Calculations on LiGeSbTe3 [P3m1] with G₀W₀@r2SCAN yield a theoretical QP gap at the G0W0 level of 1.11 eV.